When a wurtzite-type AlN(0001) capacitor with Ti-terminated TiN(111) electrodes at zero bias (d = 12 cation planes, B1-phase TiN strained to be commensurate with the film, one domain, abrupt junctions, P pointing toward higher plane numbers) is calculated with r2SCAN+rVV10 (remark: not checked against measurements), the cation–anion polar displacement along the film normal in cation plane 7 is 0.59 angstrom, the cation–anion polar displacement along the film normal in cation plane 8 is 0.59 angstrom, the cation–anion polar displacement along the film normal in cation plane 9 is 0.59 angstrom, the cation–anion polar displacement along the film normal in cation plane 10 is 0.59 angstrom, the cation–anion polar displacement along the film normal in cation plane 11 is 0.59 angstrom and the cation–anion polar displacement along the film normal in cation plane 12 is 0.63 angstrom.

We ran r2SCAN+rVV10 on a P4mm PbTiO3(001) ferroelectric capacitor with SrO-terminated SrRuO3(001) top and bottom electrodes in short circuit (17 cation planes thick, ending in TiO2, cubic perovskite SrRuO3 strained to fit the film, abrupt single-domain model, with Hf in place of all the outermost cations at its top interface, polarized toward the top interface, planes counted from the interface that the polarization points away from) (remark: not checked against measurements) and found that its cation–anion polar displacement along the film normal in cation plane 7 is 0.22 angstrom, its cation–anion polar displacement along the film normal in cation plane 8 is 0.26 angstrom, its cation–anion polar displacement along the film normal in cation plane 9 is 0.22 angstrom, its cation–anion polar displacement along the film normal in cation plane 10 is 0.26 angstrom, its cation–anion polar displacement along the film normal in cation plane 11 is 0.22 angstrom and its cation–anion polar displacement along the film normal in cation plane 12 is 0.26 angstrom.

We ran r2SCAN+rVV10 on the TiB2(0001)/w-GaN(0001)/TiB2(0001) junction in short circuit with B termination of both electrodes (8-cation-layer film, TiB2 (AlB2 structure) strained to the film lattice, abrupt monodomain model, polarization pointing from the first layer to the last) (remark: not checked against measurements; the electrode is strained by up to 5.2%) and found that its cation–anion polar displacement along the film normal in cation plane 7 is 0.66 angstrom and its cation–anion polar displacement along the film normal in cation plane 8 is 0.68 angstrom.

We ran r2SCAN+rVV10 on a short-circuited Pt(001)/BaTiO3(001)/Pt(001) capacitor with a tetragonal P4mm film (16 cation planes thick, ending in TiO2 below and BaO above, fcc Pt strained to fit the film, abrupt single-domain model, polarized toward the top interface, planes counted from the interface that the polarization points away from) (remark: not checked against measurements) and found that its cation–anion polar displacement along the film normal in cation plane 7 is 0.16 angstrom, its cation–anion polar displacement along the film normal in cation plane 8 is 0.16 angstrom, its cation–anion polar displacement along the film normal in cation plane 9 is 0.16 angstrom, its cation–anion polar displacement along the film normal in cation plane 10 is 0.16 angstrom, its cation–anion polar displacement along the film normal in cation plane 11 is 0.16 angstrom and its cation–anion polar displacement along the film normal in cation plane 12 is 0.16 angstrom.

We ran r2SCAN+rVV10 on a short-circuited Au(001)/BaTiO3(001)/Au(001) capacitor with a tetragonal P4mm film (16 cation planes thick, ending in TiO2 below and BaO above, fcc Au strained to fit the film, abrupt single-domain model, polarized toward the top interface, reached by spontaneous reversal from the opposite polarity, planes counted from the interface that the polarization points away from) (remark: not checked against measurements) and found that its cation–anion polar displacement along the film normal in cation plane 7 is 0.15 angstrom, its cation–anion polar displacement along the film normal in cation plane 8 is 0.13 angstrom, its cation–anion polar displacement along the film normal in cation plane 9 is 0.15 angstrom, its cation–anion polar displacement along the film normal in cation plane 10 is 0.13 angstrom, its cation–anion polar displacement along the film normal in cation plane 11 is 0.15 angstrom and its cation–anion polar displacement along the film normal in cation plane 12 is 0.13 angstrom.

We ran r2SCAN+rVV10 on a shorted capacitor of tetragonal (P4mm) PbTiO3 (001) between VN(001) electrodes (17 cation planes thick, ending in PbO, rock-salt VN strained to fit the film, abrupt single-domain model, planes counted from the interface that the polarization points away from) (remark: not checked against measurements; the electrode is strained by up to 5.3%) and found that its cation–anion polar displacement along the film normal in cation plane 7 is 0.49 angstrom, its cation–anion polar displacement along the film normal in cation plane 8 is 0.35 angstrom, its cation–anion polar displacement along the film normal in cation plane 9 is 0.49 angstrom, its cation–anion polar displacement along the film normal in cation plane 10 is 0.35 angstrom, its cation–anion polar displacement along the film normal in cation plane 11 is 0.48 angstrom and its cation–anion polar displacement along the film normal in cation plane 12 is 0.34 angstrom.

We ran r2SCAN+rVV10 on a wurtzite AlN(0001) thin-film capacitor with its top and bottom Ag(111) electrodes shorted together (8 cation layers, mismatch taken up by straining the fcc Ag, abrupt interfaces, no domain walls, layers counted from the electrode the polarization points away from) (remark: not checked against measurements; the electrode is strained by up to 5.3%; an electrode reconstructed) and found that its cation–anion polar displacement along the film normal in cation plane 7 is 0.57 angstrom and its cation–anion polar displacement along the film normal in cation plane 8 is 0.60 angstrom.

We ran r2SCAN+rVV10 on a short-circuited V(001)/PbTiO3(001)/V(001) capacitor with a tetragonal P4mm film (17 cation planes thick, ending in TiO2, bcc V strained to fit the film, abrupt single-domain model, planes counted from the interface that the polarization points away from) (remark: not checked against measurements; the electrode is strained by up to 7.9%) and found that its cation–anion polar displacement along the film normal in cation plane 7 is 0.34 angstrom, its cation–anion polar displacement along the film normal in cation plane 8 is 0.46 angstrom, its cation–anion polar displacement along the film normal in cation plane 9 is 0.33 angstrom, its cation–anion polar displacement along the film normal in cation plane 10 is 0.44 angstrom, its cation–anion polar displacement along the film normal in cation plane 11 is 0.32 angstrom and its cation–anion polar displacement along the film normal in cation plane 12 is 0.41 angstrom.

We ran r2SCAN+rVV10 on a shorted capacitor of wurtzite GaN (0001) between Hf(0001) electrodes (8 cation planes thick, hcp Hf strained to fit the film, single domain, planes counted from the interface that the polarization points away from) (remark: not checked against measurements; an interface reacted) and found that its cation–anion polar displacement along the film normal in cation plane 7 is 0.68 angstrom and its cation–anion polar displacement along the film normal in cation plane 8 is -3.48 angstrom.

When a P4mm BaTiO3(001) ferroelectric capacitor with SrO-terminated SrRuO3(001) top and bottom electrodes in short circuit (17 cation planes thick, ending in TiO2, cubic perovskite SrRuO3 strained to fit the film, abrupt single-domain model, planes counted from the interface that the polarization points away from) is calculated with r2SCAN+rVV10 (remark: not checked against measurements), the cation–anion polar displacement along the film normal in cation plane 7 is 0.08 angstrom, the cation–anion polar displacement along the film normal in cation plane 8 is 0.07 angstrom, the cation–anion polar displacement along the film normal in cation plane 9 is 0.09 angstrom, the cation–anion polar displacement along the film normal in cation plane 10 is 0.07 angstrom, the cation–anion polar displacement along the film normal in cation plane 11 is 0.08 angstrom and the cation–anion polar displacement along the film normal in cation plane 12 is 0.07 angstrom.

We ran r2SCAN+rVV10 on a wurtzite-type AlN(0001) capacitor with Si-terminated CoSi2(111) electrodes at zero bias (8 cation planes thick, fluorite-type CoSi2 strained to fit the film, abrupt single-domain model, planes counted from the interface that the polarization points away from) (remark: not checked against measurements; an electrode reconstructed) and found that its cation–anion polar displacement along the film normal in cation plane 7 is 0.59 angstrom and its cation–anion polar displacement along the film normal in cation plane 8 is 0.63 angstrom.

When a (001)-oriented ferroelectric KNbO3 film (P4mm) sandwiched between short-circuited TiC(001) electrodes (17 cation planes thick, ending in NbO2, rock-salt TiC strained to fit the film, abrupt single-domain model, planes counted from the interface that the polarization points away from) is calculated with r2SCAN+rVV10 (remark: not checked against measurements; the electrode is strained by up to 8.1%), the cation–anion polar displacement along the film normal in cation plane 7 is 0.13 angstrom, the cation–anion polar displacement along the film normal in cation plane 8 is 0.08 angstrom, the cation–anion polar displacement along the film normal in cation plane 9 is 0.13 angstrom, the cation–anion polar displacement along the film normal in cation plane 10 is 0.08 angstrom, the cation–anion polar displacement along the film normal in cation plane 11 is 0.12 angstrom and the cation–anion polar displacement along the film normal in cation plane 12 is 0.07 angstrom.

We ran r2SCAN+rVV10 on a wurtzite-type Al0.75Sc0.25N(0001) capacitor with C-terminated TaC(111) electrodes at zero bias (8 cation monolayers, alloy ordered with zigzag chains of the minor cation, misfit taken up by straining the rocksalt TaC, atomically abrupt interfaces, no domain walls, numbering starts at the interface with negative polarization charge) (remark: not checked against measurements) and found that its cation–anion polar displacement along the film normal in cation plane 7 is 0.56 angstrom and its cation–anion polar displacement along the film normal in cation plane 8 is 0.57 angstrom.

We ran r2SCAN+rVV10 on a wurtzite AlN(0001) thin-film capacitor with its top and bottom Ir(110) electrodes shorted together (8 cation layers, mismatch taken up by straining the fcc Ir, abrupt interfaces, no domain walls, layers counted from the electrode the polarization points away from) (remark: not checked against measurements) and found that its cation–anion polar displacement along the film normal in cation plane 7 is 0.58 angstrom and its cation–anion polar displacement along the film normal in cation plane 8 is 0.63 angstrom.

We ran r2SCAN+rVV10 on a wurtzite Al0.67Sc0.33N(0001) thin-film capacitor with its top and bottom Pt(111) electrodes shorted together (8 cation planes thick, ordered alloy with zigzag chains of the rarer cation, fcc Pt strained to fit the film, single domain, with 1 N added for each outermost cation at its top interface, polarized away from the top interface, planes counted from the interface that the polarization points away from) (remark: not checked against measurements; an interface reacted) and found that its cation–anion polar displacement along the film normal in cation plane 7 is 0.50 angstrom and its cation–anion polar displacement along the film normal in cation plane 8 is 0.55 angstrom.

When a shorted capacitor of wurtzite Al0.67Sc0.33N (0001) between Hf(0001) electrodes (8 cation planes thick, ordered alloy with zigzag chains of the rarer cation, hcp Hf strained to fit the film, single domain, planes counted from the interface that the polarization points away from) is calculated with r2SCAN+rVV10 (remark: not checked against measurements; an interface reacted), the cation–anion polar displacement along the film normal in cation plane 7 is 0.53 angstrom and the cation–anion polar displacement along the film normal in cation plane 8 is -0.82 angstrom.

We ran r2SCAN+rVV10 on a short-circuited Cu(001)/PbZr0.5Ti0.5O3(001)/Cu(001) capacitor with a tetragonal P4mm film (17 cation planes thick, ending in PbO, ordered alloy, fcc Cu strained to fit the film, single domain, planes counted from the interface that the polarization points away from) (remark: not checked against measurements; an interface reacted) and found that its cation–anion polar displacement along the film normal in cation plane 7 is 0.48 angstrom, its cation–anion polar displacement along the film normal in cation plane 8 is 0.36 angstrom, its cation–anion polar displacement along the film normal in cation plane 9 is 0.49 angstrom, its cation–anion polar displacement along the film normal in cation plane 10 is 0.36 angstrom, its cation–anion polar displacement along the film normal in cation plane 11 is 0.49 angstrom and its cation–anion polar displacement along the film normal in cation plane 12 is 0.36 angstrom.

We ran r2SCAN+rVV10 on a wurtzite-phase AlN(0001) capacitor with IrO2-terminated SrIrO3(001) top and bottom electrodes shorted together (8 cation planes thick, cubic perovskite SrIrO3 strained to fit the film, single domain, planes counted from the interface that the polarization points away from) (remark: not checked against measurements; an electrode reconstructed; an interface reacted) and found that its cation–anion polar displacement along the film normal in cation plane 7 is 0.58 angstrom and its cation–anion polar displacement along the film normal in cation plane 8 is 0.25 angstrom.

When a wurtzite AlN(0001) thin film sandwiched between CoAl(110) electrodes under short-circuit conditions (8-cation-layer film, CoAl (CsCl structure) strained to the film lattice, abrupt monodomain model, polarization pointing from the first layer to the last) is calculated with r2SCAN+rVV10 (remark: not checked against measurements), the cation–anion polar displacement along the film normal in cation plane 7 is 0.60 angstrom and the cation–anion polar displacement along the film normal in cation plane 8 is 0.63 angstrom.

When a shorted ferroelectric capacitor with P4mm BaTiO3(001) meeting the terminal Ni plane of NiAl(001) at both interfaces (abrupt interfaces, CsCl-type NiAl strained to match a single-domain, TiO2-terminated film of 17 cation planes, numbered from the film face carrying negative bound charge) is calculated with r2SCAN+rVV10 (remark: not checked against measurements), the cation–anion polar displacement along the film normal in cation plane 7 is 0.11 angstrom, the cation–anion polar displacement along the film normal in cation plane 8 is 0.09 angstrom, the cation–anion polar displacement along the film normal in cation plane 9 is 0.11 angstrom, the cation–anion polar displacement along the film normal in cation plane 10 is 0.09 angstrom, the cation–anion polar displacement along the film normal in cation plane 11 is 0.11 angstrom and the cation–anion polar displacement along the film normal in cation plane 12 is 0.09 angstrom.

When a wurtzite Al0.67Sc0.33N(0001) thin-film capacitor with its top and bottom Rh(110) electrodes shorted together (8 cation monolayers, alloy ordered with zigzag chains of the minor cation, misfit taken up by straining the fcc Rh, atomically abrupt interfaces, no domain walls, numbering starts at the interface with negative polarization charge) is calculated with r2SCAN+rVV10 (remark: not checked against measurements; the electrode is strained by up to 5.0%), the cation–anion polar displacement along the film normal in cation plane 7 is 0.46 angstrom and the cation–anion polar displacement along the film normal in cation plane 8 is 0.49 angstrom.

When a shorted capacitor of tetragonal (P4mm) PbTiO3 (001) between Pt(001) electrodes (17 cation planes thick, ending in PbO, fcc Pt strained to fit the film, abrupt single-domain model, planes counted from the interface that the polarization points away from) is calculated with r2SCAN+rVV10 (remark: not checked against measurements), the cation–anion polar displacement along the film normal in cation plane 7 is 0.46 angstrom, the cation–anion polar displacement along the film normal in cation plane 8 is 0.33 angstrom, the cation–anion polar displacement along the film normal in cation plane 9 is 0.45 angstrom, the cation–anion polar displacement along the film normal in cation plane 10 is 0.33 angstrom, the cation–anion polar displacement along the film normal in cation plane 11 is 0.45 angstrom and the cation–anion polar displacement along the film normal in cation plane 12 is 0.33 angstrom.

We ran r2SCAN+rVV10 on a wurtzite AlN(0001) thin-film capacitor with its top and bottom Au(111) electrodes shorted together (8 cation layers, mismatch taken up by straining the fcc Au, abrupt interfaces, no domain walls, layers counted from the electrode the polarization points away from) (remark: not checked against measurements; the electrode is strained by up to 6.6%) and found that its cation–anion polar displacement along the film normal in cation plane 7 is 0.57 angstrom and its cation–anion polar displacement along the film normal in cation plane 8 is 0.62 angstrom.

When a wurtzite Zn0.67Mg0.33O(0001) thin-film capacitor with its top and bottom Ir(111) electrodes shorted together (8 cation monolayers, alloy ordered with zigzag chains of the minor cation, misfit taken up by straining the fcc Ir, atomically abrupt interfaces, no domain walls, numbering starts at the interface with negative polarization charge) is calculated with r2SCAN+rVV10 (remark: not checked against measurements), the cation–anion polar displacement along the film normal in cation plane 7 is 0.63 angstrom and the cation–anion polar displacement along the film normal in cation plane 8 is 0.70 angstrom.